Simulation summary

r2SCAN predicts that Zn5Ga4Al (P4/mmm, no. 123) has a net transport spin polarization along the majority-spin direction of 0.00 %, a minimum plasma frequency over all directions of 9.49 eV, a largest principal value of the plasma frequency tensor of 11.27 eV, a resistivity–MFP product of 6.8 10⁻¹⁶ Ω m², a minimum ρλ over the transport axes of 6.2 10⁻¹⁶ Ω m² and a ρλ along the worst axis of 8.5 10⁻¹⁶ Ω m².

r2SCAN gives LiH (F-43m, no. 216) a magnetic moment of 0.00 μ_B/atom.

r2SCAN+U predicts that Mn5Ti3Ge2O20 (P2/m, no. 10) has a bulk modulus B of 242 GPa.

r2SCAN gives BiSnTe (Imm2, no. 44) a shear modulus μ of 18 GPa and an E of 45 GPa.

r2SCAN predicts that OsAl2 (P6222, no. 180) has a shear modulus μ of 127 GPa and an E of 316 GPa.

r2SCAN+rVV10 predicts that RuI2 (P-3m1, no. 164) has a shear modulus μ of 20 GPa and an E of 50 GPa.

r2SCAN gives PbGa2Al3TaO11 (P63mc, no. 186) a shear modulus μ of 72 GPa and an E of 189 GPa.

a calculation of effective masses (r2SCAN on HSE06's structure, without spin-orbit coupling) gives Hf2ON2 (P1) an electron density-of-states effective mass of 0.67 m_0, a hole density-of-states effective mass of 2.97 m_0, an average effective mass of holes of 1.93 m_0, a smallest vertical gap to the next band up among states near the conduction band edge of 0.65 eV, an effective electron mass mn* in the direction of lowest mass of 0.62 m_0 and an electron effective mass in the heaviest direction of 0.79 m_0.

r2SCAN predicts that K3MgTiBr9 (P63, no. 173) has a magnetic moment of 0.00 μ_B/atom.

a symmetry test for piezoelectricity gives HBO2 (P21/c) a highest piezoelectric coupling k² for thickness-longitudinal vibration of 0.0 %, a maximum longitudinal piezoelectric strain coefficient of 0.0 pC/N, a magnitude of the longitudinal piezoelectric coefficient d33 along c of 0.0 pC/N, a piezoelectric coefficient e33 along the direction of its maximum of 0.00 C/m², a max. clamped-film piezoelectric constant e31,f of 0.00 C/m² and a largest g33 over all crystal orientations of 0.0 mV m/N.

r2SCAN predicts that Y3CCl3 (I4132, no. 214) has a bandwidth of hyperbolic dispersion of 0.00 eV, a chroma in the L*a*b* color space of 13, a L* colour parameter of 54, an a* (CIE 1976 L*a*b*) of 4, a CIE b* of 12 and a lowest of the three principal plasma energies of 2.02 eV.

r2SCAN+U+rVV10 gives CuNOF6 (C2, no. 5) a cell volume per atom of 13.5 Å3/atom.